Computed values

| Formula | System | Functional | Remark | Uncorrected E$_{form}$ of the added O (reference O$_{2}$, 0 K) [eV] |
|---|---|---|---|---|
| MFM capacitor at V = 0 (film: Pca21 Hf$_{0.5}$Zr$_{0.5}$O$_{2}$ (001), both electrodes: TiN (111) with Ti termination) | 8 cation planes thick, ordered alloy, rock-salt TiN strained to fit the film, abrupt single-domain model, polarization counted from cubic fluorite, polarized from bottom to top, with one added O atom between cation planes 1 and 2 from the bottom, one per 79 Å², neutral cell | PBEsol with a finer k-mesh on r2SCAN+rVV10 geometries | not checked against measurements; the film became distorted at an interface | -2.47 |